First-principles data

| compound | space group | case | method | remark | result |
|---|---|---|---|---|---|
| adsorbed Nb(CH<sub>3</sub>O)<sub>4</sub> on Si-terminated NbSi<sub>2</sub>(10-12) | - | - | r2SCAN+rVV10//rev-vdW-DF2 | the same calculation in rev-vdW-DF2 missed its lab check; some starts fell apart, so it may be short-lived | E<sub>form</sub> using solid Nb and CH<sub>4</sub>, H<sub>2</sub>O and H<sub>2</sub> gases as references -0.16 eV |
| Pca2₁ Hf<sub>0.5</sub>Zr<sub>0.5</sub>O<sub>2</sub> with 6.25% Y on cation sites and 3.12% F on anion sites | - | stress-free, single Hf<sub>15</sub>Zr<sub>15</sub>Y<sub>2</sub>O<sub>62</sub>F<sub>2</sub> special quasirandom structure, collective polarization reversal through the Pbcm intermediate with oxygen crossing the cation planes | DFT-PBEsol | not checked against measurements | energy barrier to polarisation reversal, ΔE<sub>b</sub> 145.5 meV per formula unit; energy of the switched state relative to the initial state, with the dopant sites unchanged 0.9 meV per formula unit; P<sub>s</sub> = ΔP/2 along the c axis 65.0 μC/cm2 |
| Al(CH3)3 adsorbed on Al-terminated θ-CuAl2(001) precovered with 2.2 hfac per nm² | - | 1.83 nm² cell, hfac: hexafluoroacetylacetonate | RPBE//rev-vdW-DF2 | the same calculation in rev-vdW-DF2 missed its lab check on clean surfaces; the layer rearranges into a lower form than its reference; the search may have missed a lower arrangement of the layer | adsorption energy E<sub>ads</sub> (negative = bound) 0.22 eV |
| loss of C2H4 from AlCl3(C2H4) to give AlCl3 in the gas phase | - | - | ωB97M-V//ωB97X-D3(BJ) | not checked against measurements | BDE(0 K) 0.57 eV |
| Pd adatom on Pd(100) | - | - | transition-state theory on RPBE with PBEsol's prefactor | the same calculation in r2SCAN+rVV10 missed its lab check on barriers; the slab's magnetism may be an artefact; the prefactor is assumed, and may be tenfold off | exchange rate per path with a surface atom at 25 °C 0.016 s⁻¹; exchange rate per path with a surface atom at 100 °C 12 s⁻¹; exchange rate per path with a surface atom at 250 °C 22000 s⁻¹; exchange rate per path with a surface atom at 400 °C 1.4e+06 s⁻¹ |
| a-In-Ga-O (cation ratio In:Ga = 2:1) | - | O atom (neighbours Ga at 2.00 Å (which has 5 O), In at 2.09 Å (5 O), In at 2.16 Å (6 O), In at 2.44 Å (7 O)), non-defective cell, melt-quench realization 2 | LAK ΔSCF on r2SCAN geometries | not checked against measurements; a learned potential made the glass | O 1s binding energy relative to the average for oxygen in the defect-free film -0.49 eV |
| (3-aminopropyl)triethoxysilane adsorbed on bare Cu(111) | - | undissociated, 0.67 molecules/nm² | r2SCAN+rVV10 | - | net charge of the adsorbed species by Bader partitioning 0.00 e; Φ(with adsorbate) − Φ(without adsorbate) -1.05 eV |
| Si(110)/SiO<sub>2</sub> interface | - | Si dangling bond (backed by three Si, a centre of the Pb family) near the interface, 0.8 Å into the Si from interface 2, total charge 0, reaction: Si• + H2 → Si-H + H | r2SCAN + harmonic transition-state theory | one path at one site in one model; the released atom ends up bonded, not free; only H's modes are counted; no tunnelling; the same calculation in HSE06 missed its lab check | hydrogen/deuterium rate ratio of the forward reaction at 125 °C 4.3; hydrogen/deuterium rate ratio of the forward reaction at 400 °C 2.8; deuterium kinetic isotope effect (k<sub>H</sub>/k<sub>D</sub>) for the backward reaction at 125 °C 3.3; deuterium kinetic isotope effect (k<sub>H</sub>/k<sub>D</sub>) for the backward reaction at 400 °C 2.1 |
| Ru | P6<sub>3</sub>/mmc | unsupported 0.68-nm-thick nanosheet with (11-20) faces, made, 5-layer slab at 300 K, current in the [0001] direction, from site projections within atomic spheres | DFT-r2SCAN | magnetic here, unlike the bulk, perhaps spuriously; functionals differ widely on its moments | proportion of the total ballistic conductance G<sub>bal</sub> in atomic plane 1, counting from the top 22.7 %; proportion of the total ballistic conductance G<sub>bal</sub> in atomic plane 2, counting from the top 18.0 %; proportion of the total ballistic conductance G<sub>bal</sub> in atomic plane 3, counting from the top 18.6 % |
| In-Ga-Zn oxide (amorphous, 1:2:1 metal atomic ratio) | - | O atom (neighbours Ga at 1.86 Å (which has 5 O), Zn at 1.96 Å (4 O), In at 2.29 Å (5 O); H at 2.18 Å; 2.18 Å from the defect) at interstitial H (charge 0; as H on metal; nearest metals Zn at 1.9 Å, Ga at 2.7 Å, Ga at 3.0 Å, Ga at 3.2 Å and Zn at 3.4 Å) | DFT-r2SCAN | a learned potential made the glass; the structure isn't a minimum in HSE06; this form is never the stable one in HSE06 | N<sub>s</sub>↑ − N<sub>s</sub>↓ in the atom's PAW sphere 0.008 electrons; atomic p spin population (PAW sphere) 0.139 electrons |
| added Cu atom in a-MoN | - | relaxed from the largest voids, site-averaged | PBEsol on r2SCAN geometries | the same calculation in r2SCAN missed its lab check; a learned potential made the glass; some hops end in hardly any well; single hops understate the barrier to diffusion | single-hop diffusion barrier, easiest hop 0.93 eV; formation energy of the saddle-point configuration of the lowest-barrier hop, with μ_Cu = E(bulk Cu) 1.64 eV |
| Zr3Al4C6 | R-3m | r2SCAN structure | DFT-HSE06 | - | average Fermi velocity 5.63 ×10⁵ m/s |
| layer of adsorbed SiCl on silicon-terminated Mo<sub>5</sub>Si<sub>3</sub> (110) | - | slab cell with a surface area of 1.01 nm² | optB88-vdW//rev-vdW-DF2 | not checked against measurements; at best metastable in rev-vdW-DF2 | average formation energy per adsorbate at a coverage of 9.9 nm⁻², relative to gas-phase SiH<sub>4</sub>, HCl and H<sub>2</sub> -0.95 eV |
| the gas-phase dissociative ionization e⁻ + FeI(CO)2 → Fe(CO)2 + I⁺ + 2 e⁻ | - | - | CCSD(T)//ωB97X-D3(BJ) | not checked against measurements; includes a large, rough spin-orbit shift; spin-contaminated | E<sub>th</sub> (thermochemical, 0 K) 13.05 eV |
| CH3C(CH2)CH2 adsorbed on Mo(110) | - | - | r2SCAN+rVV10//rev-vdW-DF2 | the same calculation in rev-vdW-DF2 missed its lab check | formation energy (reference species: CH<sub>4</sub>(g), H<sub>2</sub>(g)) 1.69 eV |
| bare (100) surface of MgO | - | etch step F2(g) → F (on 1 Mg and 1 O) + F (on 1 Mg) (F2 breaking its F-F bond), A<sub>cell</sub> = 1.41 nm² | r2SCAN+rVV10 | - | highest occupied level of the slab relative to the vacuum level before reaction -5.47 eV; E<sub>LUMO</sub> − E<sub>vac</sub> of the slab before reaction -1.40 eV; Δμ<sub>z</sub> per cell (surface with adsorbed products − initial surface, z pointing out of the surface) -0.70 e Å |
| thermal atomic layer deposition of NiSi<sub>2</sub> on the silicon-terminated (111) surface of NiSi<sub>2</sub> from Ni(1,4-diisopropyl-1,4-diazabutadiene)2 followed by SiH<sub>4</sub> | - | doses: 10 Pa for 2 s then 100 Pa for 10 s, with 5 s purges, iPr-dad: 1,4-diisopropyl-1,4-diazabutadiene | a mean-field microkinetic model on r2SCAN+rVV10//rev-vdW-DF2 (worse than guessing on published processes) | this model missed its lab check; growth from the precursor alone may be false; the model has no sink for the precursor's carbon, so any that stays limits growth; no growth of NiSi2, with solid Si3N4 favoured; that may be false, as this functional puts deposition too far uphill; not yet steady | net Ni growth per cycle at 200 °C 0.0093 atoms/nm²; net Si growth per cycle at 200 °C 0.019 atoms/nm² |
| a shorted capacitor of wurtzite Al0.67Sc0.33N (0001) between Pt(111) electrodes | - | 8 cation planes thick, ordered alloy with zigzag chains of the rarer cation, fcc Pt strained to fit the film, abrupt single-domain model | r2SCAN+rVV10 | not checked against measurements | minimum principal strain of the electrode matched to the film (tensile positive) 1.3 %; major principal strain imposed on the electrode to fit the film (positive in tension) 1.8 % |
| Cu2ZrIn | Fm-3m | r2SCAN structure | r2SCAN + Boltzmann transport with a constant mean free path | this method missed its lab check | ordinary R<sub>H</sub> (295 K, B → 0) -2.27 ×10⁻¹⁰ m³/C |
| sinoite (Si<sub>2</sub>N<sub>2</sub>O) | - | N<sub>O</sub>–H<sub>i</sub> complex, charge -1, spin 1/2, about Cs symmetry, nucleus: O with 2 Si at 1.62 Å, 3.44 Å from the atom with the most spin | DFT-HSE06 | this charge is never the stable one | ¹⁷O A<sub>iso</sub> -28.1 MHz; electron–nuclear dipolar coupling constant T for ¹⁷O (A∥ = A<sub>iso</sub> + 2T) -3.93 MHz; ¹⁷O quadrupolar coupling constant C<sub>Q</sub> -5.35 MHz; η 0.33; ∫(ρ↑ − ρ↓) dV over the atom's Voronoi cell 0.068 electrons; N<sub>s</sub>↑ − N<sub>s</sub>↓ in the atom's PAW sphere 0.003 electrons |
| polar Pca2₁ phase of Hf<sub>0.5</sub>Zr<sub>0.5</sub>O<sub>2</sub> with 6.25 cat.% Gd and compensating vacancies on 1.56% of O sites | - | (111)-oriented film at 0% epitaxial strain, biaxial, one Hf<sub>15</sub>Zr<sub>15</sub>Gd<sub>2</sub>O<sub>63</sub> special quasirandom structure, uniform switching in which polar layers become spacers and vice versa | DFT-PBEsol | not checked against measurements | energy barrier to polarisation reversal, ΔE<sub>b</sub> 45.6 meV per formula unit; energy of the switched state relative to the initial state, with the dopant sites unchanged 18.2 meV per formula unit; P<sub>s</sub> = ΔP/2 along the c axis 48.8 μC/cm2 |
| gas-phase dissociative ionization e⁻ + BCl2(NEt2) → BCl(NEt2) + Cl⁺ + 2 e⁻ | - | - | r2SCAN-D4//ωB97X-D3(BJ) | not checked against measurements | E<sub>th</sub> (thermochemical, 0 K) 18.05 eV |
| third transition state (TS3) in the mechanism by which NH<sub>3</sub> breaks the Si–O bond of SiF<sub>3</sub>-OSiH<sub>3</sub> (a cluster representing SiO<sub>2</sub>) in water | - | 3 further explicit waters, etchant at 1 mol/L, associative path; at this point: 2 H transfers | ωB97M-V/SMD//B3LYP-D4 | - | Wiberg index of the scissile Si–O bond to the leaving group 0.44; IAO charge on the central Si atom 1.93 e; IAO partial charge of the leaving oxygen atom -0.91 e |
| GaN | P6<sub>3</sub>mc | Mn solute atom at an Ga lattice site near the I1 SF on (0001), q = -1 | DFT-r2SCAN | not checked against measurements | dopant segregation energy at the site closest to the fault plane, taken from the side of the polar fault with the lower dopant energy, negative values meaning segregation is favored 0.058 eV; minimum segregation energy over sites near the planar fault, for the side of the polar fault on which the defect has the lower energy, negative if bound to the fault -0.003 eV |
| Si | - | N<sub>Si</sub>–O<sub>i</sub> complex, q = -1 | DFT-r2SCAN | such values missed their lab check; one k-point can split like atoms by about 0.3 eV; the frozen core may make Si's shifts 10 to 20% too large | initial-state Si 2p core-level binding energy shift relative to the pristine crystal for an atom 3.2 Å from the defect center -0.21 eV; initial-state Si 2p core-level binding energy shift relative to the pristine crystal for an atom 3.3 Å from the defect center -0.05 eV; initial-state Si 2p core-level binding energy shift relative to the pristine crystal for an atom 3.6 Å from the defect center -0.34 eV; initial-state Si 2p core-level binding energy shift relative to the pristine crystal for an atom 3.7 Å from the defect center -0.43 eV; initial-state Si 2p core-level binding energy shift relative to the pristine crystal for an atom 4.0 Å from the defect center -0.48 eV; initial-state Si 2p core-level binding energy shift relative to the pristine crystal for an atom 4.1 Å from the defect center -0.45 eV |
| hexagonal La2O3 | P-3m1 | Ge on La's site next to a vacancy of O, in its lowest form at each charge | DFT-HSE06 | not checked against measurements | lowest principal value of the force dipole tensor at defect charge q = -1, Fermi level at the top of the valence band (positive when it dilates the crystal) 3.0 eV; elastic dipole tensor, middle principal component, q = -1, E<sub>F</sub> at VBM, positive if the defect expands the lattice 5.4 eV; largest principal elastic dipole component, q = -1, Fermi level referenced to and set at the VBM (positive sign for lattice dilation) 7.6 eV |
| non-crystalline Si<sub>3</sub>N<sub>4</sub> with 4.3 surface NH<sub>2</sub> and 4.3 surface NH per square nanometer | - | reaction N-H* + SiH3Cl → N-SiH2Cl* + H2, in-plane cell area 1.16 nm² | rev-vdW-DF2//r2SCAN+rVV10 | r2SCAN+rVV10 missed its lab check on barriers; its edge-sharing tetrahedra may be unusually reactive; one patch of a glass that a learned potential made; other bonds change too; the slab has a lower form | E<sub>a</sub> from the adsorbed state 1.54 eV; TS energy relative to separated reactants 0.74 eV |
| second intermediate in the aqueous cleavage of the Ta-O bond of TaO(OH)2-OTaO(OH)2 (a cluster model of Ta2O5) by HO2⁻ (keeping its O-O bond) | - | 3 further explicit waters, etchant at 1 mol/L, a path on which the metal first binds the new group; at this point: with the bond whole and a new group other than water on the metal | ωB97M-V/SMD//B3LYP-D4 | - | Wiberg index of the scissile Ta–O bond to the leaving group 0.39; IAO charge on the central Ta atom 1.88 e; IAO partial charge of the leaving oxygen atom -0.82 e |
| disordered RuO2 layer on Ru(0001), with 3.8 OH per nm² (a model of ruthenium's native oxide) | - | reaction O-H* + SiMe3(NMe2) → O-SiMe3* + HNMe2 (SiMe3(NMe2) = (dimethylamino)trimethylsilane), 1.57 nm² cell | optB88-vdW//r2SCAN+rVV10 | r2SCAN+rVV10 missed its lab check on barriers; a structure isn't fully relaxed; includes a change of the surface's moments; includes a rearrangement of the surface; its electronic state is in doubt; one patch of a glass that a learned potential made; other bonds change too | E<sub>a</sub> from the adsorbed state 0.86 eV |
| gaseous RuCpH(CO)⁺ | - | cation of: carbonyl(cyclopentadienyl)hydridoruthenium | ωB97M-V//ωB97X-D3(BJ) | - | 2S+1 (ground state) 2 |
| layered hexagonal GaN doped with 8.33 cat% B, held flat | - | lattice-matched in plane to wurtzite (0001), biaxially strained by -1%, one SQS supercell (Ga<sub>44</sub>B<sub>4</sub>N<sub>48</sub>) | r2SCAN+rVV10 | not checked against measurements | unit-cell parameter a 3.094 Å; c-axis lattice constant 5.331 Å |
| ferroelectric Pca2_1 ZrO<sub>2</sub>(111) film sandwiched between W-terminated WN(0001) electrodes under short-circuit conditions | - | 6-cation-layer monodomain film, abrupt interfaces, NiAs-type WN electrodes strained to match, cubic fluorite as the polarization reference | PBEsol with a finer k-mesh on r2SCAN+rVV10 geometries | the same calculation in HSE06 missed its lab check | electron barrier height for polarization directed away from the interface 1.01 eV; electron Schottky barrier height with polarization pointing toward the interface 1.54 eV; hole barrier Φ<sub>h</sub> at the interface with negative bound polarization charge 2.80 eV; hole barrier Φ<sub>h</sub> at the interface with positive bound polarization charge 2.27 eV |